According to r²SCAN, rhombohedral RuY<sub>6</sub>O<sub>12</sub> [R-3] has a formation energy of -3.28 eV atom⁻¹.

At the r²SCAN level, YbHg2 [P6/mmm] shows a formation energy of -0.49 eV atom⁻¹.

At the r²SCAN level, orthorhombic Pt<sub>5</sub>Mn<sub>3</sub> [Cmmm] shows a formation energy of -0.64 eV atom⁻¹.

At the HSE06 level, tetragonal MoIn<sub>2</sub>O<sub>6</sub> [P4<sub>2</sub>/mnm] shows a formation energy of -1.67 eV atom⁻¹.

At the r²SCAN level, rhombohedral GaZnPS [R3m] shows a formation energy of -0.73 eV atom⁻¹.

According to r²SCAN, CaSc2Pt3 [P4/mmm] has a formation energy of -1.22 eV atom⁻¹.

At the r²SCAN level, hexagonal Al<sub>2</sub>GaC [P6<sub>3</sub>/mmc] shows a formation energy of -0.05 eV atom⁻¹.

According to PBEsol, hexagonal TaMgB<sub>4</sub> [P6/mmm] has a formation energy of -0.49 eV atom⁻¹.

At the r2SCAN+rVV10 level, monoclinic ordered BeGe<sub>0.5</sub>Si<sub>0.5</sub>N<sub>2</sub> [Pc] shows a formation energy of -1.14 eV atom⁻¹.

At the r2SCAN+rVV10 level, monoclinic TmCs<sub>3</sub>S<sub>3</sub> [C2/m] shows a formation energy of -1.74 eV atom⁻¹.

At the r²SCAN level, rhombohedral Zr<sub>3</sub>N<sub>2</sub> [R-3c] shows a formation energy of -1.58 eV atom⁻¹.

At the r²SCAN level, orthorhombic Ga<sub>3</sub>Cu [Immm] shows a formation energy of -0.03 eV atom⁻¹.

According to HSE06, monoclinic Ag<sub>2</sub>TeO<sub>3</sub> [P2<sub>1</sub>/c] has a formation energy of -0.54 eV atom⁻¹.

According to r²SCAN, orthorhombic In<sub>5</sub>ZnZr<sub>6</sub> [Cmmm] has a formation energy of -0.40 eV atom⁻¹.

According to r2SCAN+rVV10, Sr-åkermanite (Sr2MgSi2O7) [P-421m] has a formation energy of -3.29 eV atom⁻¹. Measurements on Sr2MgSi2O7 (P-421m) find a formation enthalpy of -921.74 kcal/mol (298 K).

According to r²SCAN, monoclinic ordered Sr<sub>0.5</sub>Ca<sub>0.5</sub>O<sub>2</sub> [C2] has a formation energy of -2.12 eV atom⁻¹.

According to r²SCAN, cubic AlMoFe<sub>2</sub> [Fm-3m] has a formation energy of -0.11 eV atom⁻¹.

At the r²SCAN level, monoclinic Ti<sub>3</sub>Sr<sub>2</sub>O<sub>8</sub> [C2/m] shows a formation energy of -3.40 eV atom⁻¹.

At the r²SCAN level, cubic SrVO3 [Pm-3m] shows a formation energy of -3.04 eV atom⁻¹.

According to r2SCAN+rVV10, rhombohedral Sc<sub>2</sub>AsTe [R-3m] has a formation energy of -1.53 eV atom⁻¹.

According to r2SCAN+U, triclinic V<sub>4</sub>NiCuO<sub>12</sub> [P-1] has a formation energy of -2.04 eV atom⁻¹.

At the HSE06+D3 level, tetragonal SnIn<sub>2</sub>Se [I-42d] shows a formation energy of -0.22 eV atom⁻¹.

At the HSE06 level, tetragonal Ca<sub>3</sub>BN<sub>3</sub> [P4/mmm] shows a formation energy of -1.08 eV atom⁻¹.

At the r²SCAN level, GaAl4Sb5 [Imm2] shows a formation energy of -0.26 eV atom⁻¹.